LDA predicts that Si4GeC3 (P-43m) (-1% uniaxial strain along [111]) (remark: doubtful) has an electronic DOS in a window of about ±0.2 eV centered on the Fermi energy of 0.107 states/eV per atom.
RPBE predicts that ScCo₆InN₂ (scandium cobalt indium nitride) (No. 123) has an electronic DOS in a window of about ±0.2 eV centered on the Fermi energy of 0.569 states/eV per atom, a spin polarisation near the Fermi level of -21.68 % and a max. atomic spin moment ms of 0.969 μ_B.